At the BEEF-vdW on rescaled rev-vdW-DF2 geometries level, substitutional Ge on one Si site 2.7 Å below the Si-terminated IrSi(011) surface (lattice parameters b < a < c) (remark: the same calculation in rev-vdW-DF2 missed its lab check on pure metals) shows an energy to replace one silicon atom with germanium using the elemental solids as reservoirs of 0.88 eV and an E_seg (vs. equivalent site 4.5 Å deep, negative when this site is preferred) of -0.02 eV.
At the DFT-LDA level, a 3-layer stack of WS2 in AbA BcB AbA stacking (sites lettered from the bottom, anions in capitals, doped by two symmetric gates, carriers at 300 K, atoms held fixed, steps are vacuum above minus below, each extrapolated to the plane midway between the outermost atoms) (remark: the same calculation in r2SCAN+rVV10 missed its lab check) shows a potential step at an electron density of 3×10¹³ cm⁻² of 0.0 mV.
According to DD-r2SCAN, Au substituting for Ga (Au_Ga) in monoclinic InGaZnO4 in P2/m (cations ordered, energetically most favourable configuration at each charge) (remark: the supercell may bias an open shell's anisotropy; not checked against measurements) has a change in formation energy per unit tensile biaxial strain in the (001) plane for charge state -1 with the Fermi level at the valence band maximum of -215 meV/% and a strain derivative of the defect formation energy under uniaxial tension along [100], charge state -1, Fermi level at the VBM of -23 meV/%.
According to HSE06 on r2SCAN+rVV10 geometries, polar o-HfO2 co-doped on the cation sublattice with Al (3.12%) and Ta (3.12%) (σ = 0, one Hf30AlTaO64 SQS supercell, coherent polarization reversal with polar/spacer layer exchange) has a calculated band gap (at the transition state) of 5.8 eV.
According to PBEsol ΔSCF on r2SCAN+rVV10 geometries, a Cl atom (bonded to Al) of intact adsorbed AlCl3 on clean Al(111) surface (areal coverage of 0.91 per square nanometer) (remark: its lab check passed, but had no case like this; a charge-transfer final state, so the main line may lie higher) has a Cl 2p3/2 binding energy (referenced to the Fermi level, calibrated to one measured line) of 198.99 eV.
At the PBE0-D3(BJ)//ωB97X-D3(BJ) level, the gas-phase DEA reaction ReO2Br + e⁻ → ReO2 + Br⁻ (remark: not checked against measurements) shows a thermochemical threshold E_th(0 K) of 0.81 eV.
According to ωB97X-D3(BJ) (ωB97X-V for some structures), the gas-phase oxidative addition Ru(C6H6) + Si2H6 → Ru(C6H6)(SiH3)2 (remark: a species has a lower, rearranged form; the bond is only partly broken in the product; a species is a high-lying triplet, not what would really form) has a S(products) − S(reactants) at 298 K and 1 bar of -140.8 J/(mol K) and a vibrational zero-point term in Δ_rH of 7.5 kJ/mol.
According to hybrid DFT (HSE06), polar orthorhombic ZrO2 (space group 29) with cation-site Cd at 6.25% and compensating O vacancies on 3.12% of the O sublattice (σ = 0, single SQS configuration, Zr30Cd2O62) (remark: not checked against measurements) has a bulk modulus K (VRH) of 198 GPa and a G_VRH of 94 GPa.
At the PBEsol on r2SCAN+rVV10 geometries level, RP-phase Sr3Ti2O7 ((001) film at -3% biaxial strain, space group Ccce, the ideal Ruddlesden-Popper cell's axes a ≤ b) (remark: this method missed its lab check) shows an ion-clamped dielectric constant in the a direction of 5.63, a high-frequency dielectric constant along b of 5.63 and a high-frequency dielectric constant along c of 5.19.
According to ωB97M-V//PBE0-D3(BJ), the gas-phase reaction Al(C2H5)2(EtCp) → Al(cyclo[C(CH2)CHCHCHCH])(C2H5)2 + CH3 (remark: not checked against measurements) has a ΔH_298K of reaction of 322.7 kJ/mol.
At the harmonic transition-state theory on RPBE//rev-vdW-DF2 level, the elementary step SiCl3I* → SiCl2I* + Cl* on the Ni-terminated (100) surface of δ-Ni2Si (axes b < a < c) (remark: the saddle is mainly another motion than the bond's breaking) shows a base-10 logarithm of the forward reaction rate constant in s⁻¹ at 200 °C of 8.1, a base-10 logarithm of the forward reaction rate constant in s⁻¹ at 300 °C of 8.9, a base-10 logarithm of the forward reaction rate constant in s⁻¹ at 400 °C of 9.5 and a log10 of the reaction probability per incident gas molecule at 300 °C of -6.8.
At the scalar-relativistic r2SCAN level, a pair of neutral Sr and Pb atoms in vacuum (state: lowest found, ratio: interaction energy / unscreened nuclear repulsion energy) (remark: not checked against measurements) shows a φ(r = 0.8 Å) of 0.0128, a φ(r = 0.9 Å) of 0.00896 and a φ(r = 1 Å) of 0.00635.
According to DFT (PBEsol), an individual Ir adatom on Ir(111) with a 25% monolayer coverage of Cl (remark: a lower site may have been missed; the adatom is metastable, as it's lower once it enters or rearranges the surface; the added element's arrangement is assumed) has an adatom–Cl bond length (shortest) at the most stable site of 2.24 Å, an adatom z coordinate at its ground-state site, with the clean surface's topmost atom at z = 0 of 0.10 Å, a QTAIM (Bader) charge at the minimum-energy site of 0.32 e and an absolute Hirshfeld spin moment of the adatom at its most stable site of 0.00 Bohr magnetons.
At the r2SCAN molecular dynamics level, one impact of a neutral 5 eV Ar atom on graphite(0001) (incident at 45° from the normal, on a line that passes 1.90 Å from C at the top and 0.92 Å from C at the top, slab at 0 K, depths below the host's highest atom, negative above it) (remark: one trajectory, not a mean) shows a shortest projectile–atom distance in the 80.6 fs snapshot of 2.87 Å, a shortest projectile–atom distance in the 98.8 fs snapshot of 3.13 Å, a shortest projectile–atom distance in the 117 fs snapshot of 3.32 Å, a shortest projectile–atom distance in the 135.2 fs snapshot of 3.49 Å and a shortest projectile–atom distance in the 153.3 fs snapshot of 3.70 Å.
At the transition-state theory on HSE06-D3(BJ)//r2SCAN+rVV10 level, HfCl4 adsorbed on a full inhibitor layer of 3-hexyne (bound by hexyne + H* → C6H11*; 2.7 per nm²) on amorphous TiO2 with 4.1 OH/nm² (1.46 nm² surface unit cell, gas-phase pressure of 10 Pa) (remark: not checked against measurements; one patch of a glass that a learned potential made; with estimated vibrations) shows a log10 of the equilibrium fractional coverage by the intact molecule at 250 °C, ignoring reactions of 0.0.
According to r2SCAN+rVV10, the reaction NH2* + aniline → NHPh* + NH3 on Si(100)-(2×1), with one NH2 and one H on each dimer, and every NH2 on the same side of the row (1.18 nm² cell) has a d_Si-N (new bond, product state) of 1.75 Å.